Simulation summary

Rb3TbF6 in No. 87 | a symmetry test for piezoelectricity | max. harvester FoM e31,f²/ε 0.0 GPa | hydrostatic piezoelectric charge coefficient 0.0 pC/N | maximum shear-mode piezoelectric charge coefficient 0.0 pC/N | largest squared coupling factor of the thickness-shear mode 0.0 %
double perovskite Ca2ScNbO6 | a symmetry test for piezoelectricity | max. harvester FoM e31,f²/ε 0.0 GPa | hydrostatic piezoelectric charge coefficient 0.0 pC/N | maximum shear-mode piezoelectric charge coefficient 0.0 pC/N | largest squared coupling factor of the thickness-shear mode 0.0 %
NaDyTi2O6 in P21/m | a symmetry test for piezoelectricity | max. harvester FoM e31,f²/ε 0.0 GPa | hydrostatic piezoelectric charge coefficient 0.0 pC/N | maximum shear-mode piezoelectric charge coefficient 0.0 pC/N | largest squared coupling factor of the thickness-shear mode 0.0 %
NaBaH3 in No. 167 | a symmetry test for piezoelectricity | max. harvester FoM e31,f²/ε 0.0 GPa | hydrostatic piezoelectric charge coefficient 0.0 pC/N | maximum shear-mode piezoelectric charge coefficient 0.0 pC/N | largest squared coupling factor of the thickness-shear mode 0.0 %